DFT results

Calculations on MgCuZn in I4mm with PET-OMAD-S (machine-learned potential) yield a cell volume per atom of 14.6 Å3/atom. Calculations on Ba3Hf2S7 in I4/mmm with DFT-r2SCAN yield a cell volume per atom of 26.5 Å3/atom.